r2SCAN gives filled skutterudite EuOs4Sb12 a m_spin(Eu) of 6.86 μB and a m_spin(Os) of 0.14 μB.